First-principles data

r²SCAN run on kesterite ZnAg2GeS4 (space group I-4, no. 82), elements: Ge and Zn finished: energy cost of the most favourable interchange of one germanium atom and one zinc atom = 1.34 eV